Computed values

- Co4Ir2TaTi in Pmm2: PET-OMat-S (machine-learned potential) formation enthalpy -0.4 eV per atom
- InYPd5AsP in P4mm: MACE-MPA-0 (machine-learned potential) second-order elastic constant C44 25.89 GPa, νH 0.383, longitudinal sound velocity vl (polycrystalline) 4.002 km/s, isotropic aggregate VS 1.742 km/s, Debye temperature from elastic constants 228.0 K
- FeO6RuSb2 in Cm: HSEsol magnetization M 0.6 μ_B/atom
- Mo2O3 in R-3c, +1% [11-20] uniaxial strain: PBEsol cell volume per atom 10 Å3/atom
- TaZrCoSi2 in C2/m, on the lattice of HfZrCoSi2: r2SCAN computed band gap 0.0 eV
- IrMn3RhS8 in Cm, at p = 4 GPa: HSE06 cell volume per atom 18 Å3/atom
- GeO3Zn ilmenite, (11-20) plane strained biaxially by -2.25%: HSE06+BSE reflectance R at λ = 589 nm 11.17 %, real refractive index (589 nm) 2.004
- Np3Te4 in I-43d: HSE06 magnetization M 1.9 μ_B/atom